Calculations on a two-dimensional crystal of stannic selenide with HSEsol yield an ionisation energy of 6.55 eV.
With LDA, we obtain for a two-dimensional crystal of zirconium disulphide an ionisation energy of 6.49 eV.
Calculations on a two-dimensional crystal of Hf1 S4 Se2 Sn2 (both in-plane lattice constants changed by -1.2%) with PBEsol (remark: doubtful) yield an ionisation energy of 6.32 eV.
Calculations on a two-dimensional crystal of Mo1 S4 W1 with LDA yield an ionisation energy of 6.06 eV.
Calculations on a two-dimensional crystal of Mg1 O3 Sn2 (+1% uniaxial strain along the shortest lattice vector) with LDA yield an ionisation energy of 5.13 eV.
Calculations on a two-dimensional crystal of boron antimonide with PBE+D3(BJ) yield an ionisation energy of 4.49 eV.
With RPBE, we obtain for a sheet of WSSe (+1% uniaxial strain in its plane, at right angles to a shortest lattice vector) an ionisation energy of 5.22 eV.
Calculations on a two-dimensional crystal of Ge1 S1 Se1 (both in-plane lattice constants changed by +3%) with LAK (remark: doubtful) yield an ionisation energy of 6.89 eV.
Calculations on a two-dimensional crystal of molybdenum(IV) telluride with revPBE yield an ionisation energy of 4.80 eV.
Calculations on a sheet of AsSbSTe2 (+3% biaxial strain in its plane) with PBE+D3(BJ) (remark: doubtful) yield an ionisation energy of 6.10 eV.
With HSE06@PBE, we obtain for a sheet of GeSb2Se2Te2 (remark: doubtful) an ionisation energy of 6.15 eV.
Calculations on a sheet of GaSe with HSE06@PBE yield an ionisation energy of 5.90 eV.